Calculated properties

Q: What does PET-OMat-S (machine-learned potential) give for the (001) surface plane of CoMn2O3 in #71 (13.4 Å film)?
A: The surface energy per unit area is 1.19 J/m2.